- CaTlBr₃ in P2₁/m, sheet, 1 layer thick: TASK (remark: doubtful) CBM effective mass 2.05 m_e
- Mg₂BeCd₃Te₆ in P3m1, point defect Sb(Te) (site 3 of 6), doped with 4.17% antimony: LDA (remark: doubtful: the moment doesn't fit the electron count, so bands are partly filled on this k-mesh) net μ_spin per cell 0.555 μ_B, maximum site-projected spin moment 0.125 μ_B
- Bi₅SbS₄Te₅ in P1, point defect Bi(Te)⁰ (next to 2 Bi and 1 Sb), 30-site supercell, all Δμ = 0 relative to the elemental phases: vdW-DF-cx (remark: doubtful: it includes the strain energy of another functional's geometry) defect formation enthalpy ΔHf 0.60 eV
- Ca₂MgPAs in Cmc2₁, point defect As(P)⁰, simulation box of 30 atoms: TPSS calculated largest spacing between adjacent energy levels near the Fermi level 1.408 eV, calculated E_LUMO − E_HOMO 1.408 eV
- Pb₄O₂SBr₂ in C2/m, (010) face, film 4.1 angstroms in thickness: HSE06 EA 2.53 eV
- Lu₂SnCl₂ in P-3m1: PET-OMAD-S (machine-learned potential) (remark: doubtful: it includes the strain energy of another functional's geometry) ΔEf -1.35 eV per atom
- Fe₃Pt₆MnNi₂ in C2/m: r2SCAN (remark: not the ground state) average distance between Ni and its 12 nearest neighbours 2.692 Å, average distance between Mn and its 12 nearest neighbours 2.718 Å
- LaZn₂As₂, (10-11) film, thickness: approx. 10 Å, indexing: ordered cell, substitution: Li for outermost Zn: HSE06 electron work function 2.63 eV
- AuInSn in P4₂/mmc, point defect Ge(Sn), doped with 12.5% germanium: r2SCAN a-axis length 4.665 Å, cell parameter along the c axis 6.647 Å, mean dopant–neighbour distance over the 4 closest atoms 2.818 Å, change in average atomic volume -1.206 %
- V₃Ru in Fm-3m, (110) face, film 8.4 angstroms in thickness: HSE06 electron work function 4.76 eV
- Ba2YNbO6 in Fm-3m, (110) surface, 5.9 Å film: HSE06@PBE EA 2.47 eV
- Ga₂AlBN₄ in P-42m: HSE06 a-axis length 4.244 Å, cell parameter along the c axis 4.239 Å
- HfZrAg in P4/mmm: r2SCAN+SOC DOS within ~0.2 eV of EF 0.420 states/eV per atom
- ZrTi₃Co₂Ni₂Ge₄ in Pm: HISS DOS within ~0.4 eV of EF 0.384 states/eV per atom, mixing enthalpy with respect to Pmc21 Zr₂CoNiGe₂ and Pmc21 Ti₂CoNiGe₂ 15.88 meV atom⁻¹
- AgAuCuSn in P2₁/m: r2SCAN a-axis length 5.676 Å, b 4.472 Å, cell parameter along the c axis 6.077 Å, mass per unit volume 11.45 g/cm3, average nearest-neighbour interatomic distance 2.733 Å, lattice parameter β (conventional cell) 113.6 degrees
- In2Sb2S3Te3 in Pm: r2SCAN+D3(BJ) DOS within ~0.2 eV of EF 0.196 states/eV per atom